crystal, symmetry, functional, result
La3CeO4Se3, Amm2, r2SCAN, Ce 4f PDOS per atom integrated over occupied states 1.2; EF-referenced center of mass of the occupied Ce 4f partial DOS -0.55 eV; O 2p PDOS per atom integrated over occupied states 4.7; EF-referenced center of mass of the occupied O 2p partial DOS -4.75 eV; Se 4p PDOS per atom integrated over occupied states 4.4; EF-referenced center of mass of the occupied Se 4p partial DOS -3.79 eV
Ba5Co4MnO14, "P2_1, #4", r2SCAN+U, Ba 5p PDOS per atom integrated over occupied states 5.9; centre of gravity of the occupied Ba 5p states with respect to the top of the valence band -11.15 eV; Co 3d PDOS per atom integrated over occupied states 7.0; centre of gravity of the occupied Co 3d states with respect to the top of the valence band -3.81 eV; Mn 3d PDOS per atom integrated over occupied states 4.8; centre of gravity of the occupied Mn 3d states with respect to the top of the valence band -4.39 eV
La4Ru2Cu, "Cm, #8", r2SCAN, La 5d PDOS per atom integrated over occupied states 2.2; EF-referenced center of mass of the occupied La 5d partial DOS -1.79 eV; La 4f PDOS per atom integrated over occupied states 0.2; EF-referenced center of mass of the occupied La 4f partial DOS -1.56 eV; Ru 4d PDOS per atom integrated over occupied states 7.4; EF-referenced center of mass of the occupied Ru 4d partial DOS -1.81 eV
Au2AgSb, "Pmc2_1, #26", r2SCAN, Sb 5p PDOS per atom integrated over occupied states 3.5; EF-referenced center of mass of the occupied Sb 5p partial DOS -3.80 eV
Fe(N2H4)(PO4), "Pccn, #56", r2SCAN, N 2p PDOS per atom integrated over occupied states 3.8; centre of gravity of the occupied N 2p states with respect to the top of the valence band -5.89 eV; H 1s PDOS per atom integrated over occupied states 0.4; centre of gravity of the occupied H 1s states with respect to the top of the valence band -7.05 eV
Tl2CoF4, "C2/m, #12", r2SCAN+U, F 2p PDOS per atom integrated over occupied states 5.7; centre of gravity of the occupied F 2p states with respect to the top of the valence band -3.62 eV
Y4CoGa12, "Im-3m, #229", r2SCAN, Y 4d PDOS per atom integrated over occupied states 2.4; EF-referenced center of mass of the occupied Y 4d partial DOS -2.70 eV; Co 3d PDOS per atom integrated over occupied states 8.0; EF-referenced center of mass of the occupied Co 3d partial DOS -1.49 eV; Ga 4s PDOS per atom integrated over occupied states 1.1; EF-referenced center of mass of the occupied Ga 4s partial DOS -6.27 eV
Li2Pd3Ge, "P-3m1, #164", r2SCAN, Pd 4d PDOS per atom integrated over occupied states 9.4; EF-referenced center of mass of the occupied Pd 4d partial DOS -3.32 eV; Ge 4s PDOS per atom integrated over occupied states 1.4; EF-referenced center of mass of the occupied Ge 4s partial DOS -9.57 eV; Ge 4p PDOS per atom integrated over occupied states 3.0; EF-referenced center of mass of the occupied Ge 4p partial DOS -4.08 eV
TiNb2Te4Se2, "R3m, #160", r2SCAN+rVV10, Ti 3d PDOS per atom integrated over occupied states 2.6; EF-referenced center of mass of the occupied Ti 3d partial DOS -2.62 eV; Nb 4d PDOS per atom integrated over occupied states 4.3; EF-referenced center of mass of the occupied Nb 4d partial DOS -2.27 eV; Te 5s PDOS per atom integrated over occupied states 1.8; EF-referenced center of mass of the occupied Te 5s partial DOS -11.06 eV
SrLa7, "Immm, #71", r2SCAN, La 5d PDOS per atom integrated over occupied states 2.3; EF-referenced center of mass of the occupied La 5d partial DOS -0.93 eV; La 4f PDOS per atom integrated over occupied states 0.1; EF-referenced center of mass of the occupied La 4f partial DOS -0.67 eV
PtTeSe, P3m1, r2SCAN+rVV10, Se 4p PDOS per atom integrated over occupied states 4.4; EF-referenced center of mass of the occupied Se 4p partial DOS -3.95 eV
LuOsB4, "Pbam, #55", r2SCAN, Lu 5d PDOS per atom integrated over occupied states 2.1; EF-referenced center of mass of the occupied Lu 5d partial DOS -4.91 eV; Lu 4f PDOS per atom integrated over occupied states 14; EF-referenced center of mass of the occupied Lu 4f partial DOS -4.84 eV; Os 5d PDOS per atom integrated over occupied states 6.7; EF-referenced center of mass of the occupied Os 5d partial DOS -3.90 eV
NdAuAl, "Pnma, #62", r2SCAN, Nd 5d PDOS per atom integrated over occupied states 2.2; EF-referenced center of mass of the occupied Nd 5d partial DOS -2.29 eV; Au 5d PDOS per atom integrated over occupied states 9.5; EF-referenced center of mass of the occupied Au 5d partial DOS -5.18 eV; Al 3p PDOS per atom integrated over occupied states 2.4; EF-referenced center of mass of the occupied Al 3p partial DOS -2.38 eV
Cs3Sr2SnBr9, P-3m1, r2SCAN+rVV10, Cs 5p PDOS per atom integrated over occupied states 6.0; centre of gravity of the occupied Cs 5p states with respect to the top of the valence band -7.87 eV; Sn 5s PDOS per atom integrated over occupied states 2.0; centre of gravity of the occupied Sn 5s states with respect to the top of the valence band -4.52 eV; Sn 5p PDOS per atom integrated over occupied states 1.4; Br 4p PDOS per atom integrated over occupied states 5.7
Sr4Cu3Au, Pmm2, r2SCAN, Cu 3d PDOS per atom integrated over occupied states 9.9; EF-referenced center of mass of the occupied Cu 3d partial DOS -2.86 eV; Au 5d PDOS per atom integrated over occupied states 9.8; EF-referenced center of mass of the occupied Au 5d partial DOS -4.93 eV
SmMoO4Cl, "C2/m, #12", r2SCAN, Sm 5d PDOS per atom integrated over occupied states 1.1; centre of gravity of the occupied Sm 5d states with respect to the top of the valence band -3.02 eV; Mo 4d PDOS per atom integrated over occupied states 3.4; centre of gravity of the occupied Mo 4d states with respect to the top of the valence band -4.47 eV; O 2p PDOS per atom integrated over occupied states 4.7; centre of gravity of the occupied O 2p states with respect to the top of the valence band -2.78 eV